With TASK on r2SCAN geometries, we obtain for wurtzite-structure CdS (P6₃mc) with an Al concentration of 1.2×10²¹ cm⁻³, i.e. 6.25% of the Cd replaced (neutral dopants in a periodic supercell, lattice constants fixed at the undoped r2SCAN+rVV10 values, without SOC) (remark: the same calculation in HSE06 missed its lab check; the Fermi level is uncertain) a Fermi level with the valence band maximum set to zero of 3.834 eV and a doping-induced increase in optical bandgap of 1.158 eV. Calculations on InGaZnO4 (R3m) with Hf on 4% of the Zn sites (4.9×10²⁰ cm⁻³) (crystal with Ga and Zn in separate layers, periodic array of neutral dopants, at the undoped r2SCAN lattice, no spin-orbit coupling) with LAK on r2SCAN geometries (remark: the same calculation in HSE06 missed its lab check) yield a Fermi level with the valence band maximum set to zero of 3.073 eV, a doping-induced increase in optical bandgap of 1.105 eV, an electron optical effective mass of 0.416 mₑ and a plasma energy E_p without background dielectric screening of 1.80 eV. With TASK on r2SCAN geometries, we obtain for S-doped BP (F-43m, 6.25% of P sites substituted, 2.7×10²¹ cm⁻³) (neutral dopants arranged periodically, fixed undoped r2SCAN cell, without spin-orbit interaction) (remark: the same calculation in HSE06 missed its lab check) a Fermi level with the valence band maximum set to zero of 1.966 eV, an electron optical effective mass of 0.427 mₑ and a plasma energy E_p without background dielectric screening of 2.94 eV. With HSE06 on r2SCAN geometries, we obtain for InAlP2 (P-4m2) with 3.12% of the P sites occupied by Se (6.8×10²⁰ cm⁻³) (neutral dopants arranged periodically in an ordered alloy, fixed undoped r2SCAN cell, without spin-orbit interaction) (remark: this method missed its lab check; the sampled k-points may miss some valleys) a Fermi level with the valence band maximum set to zero of 2.536 eV, an electron optical effective mass of 0.413 mₑ and a plasma energy E_p without background dielectric screening of 1.51 eV. With TASK on r2SCAN geometries, we obtain for Br-doped ZnTe (F-43m, 6.25% of Te sites substituted, 1.1×10²¹ cm⁻³) (neutral dopants in a periodic supercell, lattice constants fixed at the undoped r2SCAN+rVV10 values, without SOC) (remark: the same calculation in HSE06 missed its lab check; the band is ill-defined at some k-points; the Fermi level is uncertain; the sampled k-points may miss some valleys) a Fermi level with the valence band maximum set to zero of 3.094 eV and a doping-induced increase in optical bandgap of 0.567 eV. With LAK on r2SCAN geometries, we obtain for In-doped MgZnO2 (Pmc2₁), 6.25% In_Mg, 1.3×10²¹ cm⁻³ (neutral dopants arranged periodically in an ordered alloy, fixed undoped r2SCAN cell, without spin-orbit interaction) (remark: the same calculation in HSE06 missed its lab check; the Fermi level is uncertain) a Fermi level with the valence band maximum set to zero of 3.571 eV and a doping-induced increase in optical bandgap of 0.729 eV. Calculations on lanthanum-doped c-SrTiO3 (Pm-3m) (La on 6.25% of Sr sites, 1.0×10²¹ La atoms per cm³) (neutral dopants arranged periodically, fixed undoped r2SCAN cell, without spin-orbit interaction) with TASK on r2SCAN geometries (remark: the same calculation in HSE06 missed its lab check; forms that distort the whole host were lower) yield a Fermi level with the valence band maximum set to zero of 2.975 eV, an electron optical effective mass of 0.773 mₑ and a plasma energy E_p without background dielectric screening of 1.37 eV.